r²SCAN gives cesium uranyl chloride in C2/m (+4.5% biaxial strain in the (010) plane) an E_strained − E_unstrained of 8.871 meV/atom and a mean in-plane stress σ∥ (positive = tensile) of 0.987 GPa.

CHGNet 0.3.0 (machine-learned potential) predicts that UFe3B2 in P6/mmm (+1.5% biaxial strain in the (0001) plane) has an E_strained − E_unstrained of 3.116 meV/atom and a mean in-plane stress σ∥ (positive = tensile) of 2.837 GPa.

MACE-MPA-0+D3(BJ) (machine-learned potential) predicts that TeAs2 in P-3m1 (+1.5% uniaxial strain along [1-100], other dimensions held) has an E_strained − E_unstrained of 1.636 meV/atom and a σ (uniaxial, tension positive) of 1.413 GPa.

MACE-MPA-0 (machine-learned potential) predicts that lead telluride in P63/mmc (+1% uniaxial strain along [0001]) has an E_strained − E_unstrained of 0.553 meV/atom and a σ (uniaxial, tension positive) of 0.499 GPa.

PET-MAD-S 1.6 (machine-learned potential) predicts that YB6 in Pm-3m (+2% uniaxial strain along [111]) has an E_strained − E_unstrained of 1.534 meV/atom and a σ (uniaxial, tension positive) of 2.454 GPa.

LDA gives VMnIrRh in Pmmm (+4.5% biaxial strain in the (001) plane) an E_strained − E_unstrained of 61.92 meV/atom and a mean in-plane stress σ∥ (positive = tensile) of 16.27 GPa.

PET-OMat-S (machine-learned potential) gives Fe5Co2Ni in I4/mmm (-1% biaxial strain in the (001) plane) an E_strained − E_unstrained of 1.099 meV/atom and a mean in-plane stress σ∥ (positive = tensile) of -1.497 GPa.

PET-MAD-S 1.6 (machine-learned potential) predicts that Ru2Ni6Si3Ge in Pm (+1% biaxial strain in the (100) plane) has an E_strained − E_unstrained of 1.433 meV/atom and a mean in-plane stress σ∥ (positive = tensile) of 1.975 GPa.